Simulation summary

Calculations on Ti2VO5 (No. 15) (element: O, face: (1 0 0)) with r2SCAN+U yield an energy of a vacancy of O in a face of 4.65 eV. Calculations on the (101) surface of Tb2Ir2Be (C2/c) with r2SCAN yield a work function of 3.6 eV. With HSE06, we obtain for Zr3Al2N (P4132) a theoretical band gap of 0.0 eV. Calculations on SiTeS (C2/m) with DD-RSH-CAM with spin-orbit coupling yield a theoretical excess of the least direct gap over the band gap by DD-RSH-CAM of 0.40 eV. Calculations on NbNi4Rh (No. 8) with r2SCAN yield a volume of 12 Å³ per atom. Calculations on LaIn3I6(011) surface (No. 14) with r2SCAN+rVV10 yield a surface energy of 0.2 J/m². Calculations on Cu8Si(100) surface (No. 139) with r2SCAN yield a surface energy of 1.7 J/m². Calculations on GdNiGa2(131) surface (No. 65) with r2SCAN (remark: on (131), with the saddle 0.06 eV below the gas) yield a barrier to splitting gaseous NH3 in r2SCAN of 0.00 eV. Calculations on NaIrGe (No. 62) with r2SCAN yield a net moment of 0.0 μB per atom. Calculations on Nb3Sb2Te5(111) surface (No. 221) with r2SCAN yield a work function of 4.4 eV. Calculations on Cu2SiSe3 (No. 9) with r2SCAN yield an electronic permittivity by r2SCAN of 10.18. With r2SCAN, we obtain for the (021) surface of Ti2MoGe6 (C222) a work function of 4.6 eV. Calculations on a dilute Bi dopant in Zr6N5 (No. 12) with r2SCAN yield a heat of solution of Bi of 5.92 eV, a heat of solution of Bi at saturation of 6.70 eV and a change of volume by one atom of Bi of 11.9 Å³. With r2SCAN+rVV10, we obtain for Pb23Sn8NbTe32 (No. 8) (remark: the magnetic order is undecided) a net moment of 0.0 μB per atom. Calculations on chalcopyrite copper gallium diselenide with an optimally tuned hybrid (PBE-based, with a spin-orbit correction) yield a theoretical excess of the least direct gap over the band gap, by the optimally tuned hybrid of 0.00 eV. With r2SCAN, we obtain for Tl2Au2P2Se6 (No. 12) an energy of formation of -0.3 eV per atom.